{"compound": "Cr2BaO4", "space_group": "Pmmn", "method": "Boltzmann equation in the hybrid HSE06", "remark": "without scattering by spins", "κL anisotropy (max/min) at room temperature from the HSE06 phonon BTE": 2.59, "min. principal κL (300 K, BTE, HSE06) [W/(m K)]": 7.86, "average lattice thermal conductivity at room temperature (HSE06) [W/(m K)]": 15.73}
{"compound": "Mg2SeS", "space_group": "Pna21", "system": "temperature: 600, bands: hse06, carriers: electrons, doping: 19", "method": "perturbation theory (r²SCAN)", "AMSET input high-frequency relative permittivity": 4.0}
{"compound": "TaHfSe4(100)", "space_group": "C2/m", "method": "r²SCAN+rVV10", "WF [eV]": 4.99}
{"compound": "AgGe3Te4", "space_group": "Pm", "method": "r²SCAN+rVV10", "shear modulus [GPa]": 18, "Young's modulus E [GPa]": 48}